First-principles data

ordered Hf0.5Zr0.5O2 (space group No. 7), Ta_Hf-Ga_Hf complex, polar orthorhombic phase, Hf and Zr in alternate (001) planes, charge -1, spin 1/2, about C1 symmetry, nucleus: Ta with 7 O at 1.98 to 2.33 Å, part of the defect and with the most spin by r2SCAN on HSE06 geometries (remark: transition-metal guests' couplings missed their lab check; the orbital term is left out, and may be large; the isotropic part lacks core polarization; in a test radical the isotropic part was over 25% off the all-electron value) => ¹⁸¹Ta anisotropic hyperfine parameter b (A∥ = a + 2b) -61.4 MHz